According to DFT-LDA, B3Al3PSb5 [P3m1] has a density of 4.848 g/cm³, a mean distance to the nearest neighbour of 2.306 Å, a lattice constant a of 3.887 Å, a lattice constant c of 19.72 Å and a mean distance from the B site to its 4 nearest neighbours of 2.307 Å.